{"compound": "SrN", "space_group": "C2/m", "method": "PBEsol", "volume [Å³/atom]": 20.8}
{"compound": "ordered PbMg0.5Cd0.5SnSe3", "space_group": "C2, #5", "system": "biaxial ε∥ = -1%, (010) plane", "method": "HSE06", "volume [Å³/atom]": 26.0}